* NbW2Mo3 (C2/m), -1.6% biaxial strain in the (001) plane: DFT-LDA volume 15.2 Å³/atom
* Nb$_{3}$TiC$_{2}$N$_{2}$ (P3m1), under biaxial strain of -0.5% in the (0001) plane: r2SCAN meta-GGA density of states within about 0.4 eV of the Fermi level 0.470 states/eV per atom, energy relative to the unstrained cell 1.210 meV/atom, mean in-plane stress, positive in tension -3.375 GPa
* platinum diselenide (PtSe$_{2}$), nanosheet, biaxial in-plane strain ε = +1.5%: PBEsol+SOC electron affinity 4.41 eV
* lonsdaleite-type tin: optB88-vdW lowest optical phonon at the zone centre (negative if imaginary) 19.37 cm⁻¹
* W$_{3}$Ti$_{2}$HfN$_{6}$ (P3m1): DFT-LDA volume 9.9 Å³/atom
* germanium selenide (GeSe), nanosheet, biaxial in-plane strain ε = +3%: PBEsol+SOC ionization energy 4.77 eV
* TiHfN$_{2}$ (P4/mmm): DFT (PBEsol) density 10.12 g/cm³, mean distance to the nearest neighbour 2.120 Å, lattice constant a 3.092 Å, lattice constant c 13.09 Å, mean distance from the Ti site to its 6 nearest neighbours 2.163 Å
* NbZrHf$_{2}$O$_{8}$ (Pmm2), under biaxial strain of +2.4% in the (010) plane: DFT (PBE) volume 11.5 Å³/atom
* RuPbO$_{3}$ (Pm$\bar{3}$m), under an applied pressure of 10 GPa: MACE-MPA-0 (machine-learned potential) volume 12.2 Å³/atom
* half-Heusler lithium zinc phosphide, [110] axis strained uniaxially by +1.5%: DFT (PBEsol) lowest optical phonon at the zone centre (negative if imaginary) 223.5 cm⁻¹, mean electronic relative permittivity 10.06, long-wavelength refractive index (mean over directions) 3.171
* Pt$_{6}$FeMn (P4/mmm): DFT (PBE) density 17.68 g/cm³, mean distance to the nearest neighbour 2.758 Å, lattice constant a 3.916 Å, lattice constant c 7.844 Å, mean distance from the Pt site to its 12 nearest neighbours 2.771 Å
* Mo$_{7}$WN$_{8}$ (P$\bar{6}$m2), under biaxial strain of -0.8% in the (0001) plane: DFT (PBE) lattice constant a 2.836 Å, lattice constant c 22.93 Å, density 10.06 g/cm³, mean distance to the nearest neighbour 2.154 Å, shortest distance from W to its first shell of neighbours 2.132 Å, longest distance from W to its first shell of neighbours 2.132 Å